Calculated properties

With r²SCAN+rVV10, we obtain for rhombohedral Y6WO12 in R-3, rhombohedral a shear modulus of 75 GPa and a Young's modulus of 195 GPa. Calculations on orthorhombic zirconium diarsenide in Pnma, orthorhombic with DFT (PBEsol) yield a shear modulus of 78 GPa and a Young's modulus of 194 GPa. Calculations on Sr8Ag3Te10 in P-3m1 with DFT (r2SCAN) yield a shear modulus of 13 GPa and a Young's modulus of 35 GPa. Calculations on Fe3Au2Al2 in I4/mmm with DFT (r2SCAN) yield a shear modulus of 51 GPa and a Young's modulus of 138 GPa.